La₂Pb₂O₇ (Fd-3m) | r2SCAN | volume 15.2 A^3/atom
Mg₃Y (Pm-3m) | PBE | volume 25.5 A^3/atom
Sc₂KF₇ (Cmmm) | r2SCAN | volume 13.9 A^3/atom
CaAl₂O₇B₂ (R32) | HSE06 | volume 13.1 A^3/atom
Nb₄O₅I₁₀ (P2) | HSE06+D3 | volume 29.1 A^3/atom
Ir2In5 (I4/mmm) | r2SCAN | volume 22.4 A^3/atom
Cu₅Ca₂Na₂O₁₀ (C2/m) | r2SCAN | volume 12.3 A^3/atom
AgBaBS₃ (P-6) | r2SCAN | volume 27.1 A^3/atom
K3NaVBr6 (R-3m) | r²SCAN+U | volume 33.9 A^3/atom
Ba₅K₂Sb₄ (P-42m) | r2SCAN | volume 50.6 A^3/atom
Cu₃Mn₃GeAs₂ (P-62m) | r2SCAN | volume 14.8 A^3/atom
Zr₂BS MAX phase | PBE | volume 16.5 A^3/atom
RuK₂Se₂ (Immm) | r2SCAN | volume 27.8 A^3/atom
AuNiO₂ (P6₃/mmc) | r2SCAN | volume 11.4 A^3/atom
Ni₄RbO₈ (Cmcm) | r²SCAN+rVV10 | volume 14.0 A^3/atom
IrNiB (Fdd2) | PBE | volume 11.3 A^3/atom